CuKCs4O2Te in #123 | HSE | conduction-band effective mass: 0.44 mₑ
Ni7Pt in #187 | HSE (remark: doubtful: the cell isn't fully relaxed) | E_form: -0.15 eV/atom
InV3O7 in #11 | PBE+U | cell parameter a: 6.460 angstrom | unit-cell edge length b: 3.682 angstrom | cell length c: 11.41 angstrom | conventional-cell β: 95.00 °
SiCl4 in #217, pressure: 1.5 GPa | HSE06+D3 | conduction-band effective mass: 0.65 mₑ